Computed values

CaLaIr4P4 [P4/mmm] by DFT-PBEsol -> calculated band gap Eg 0.00 eV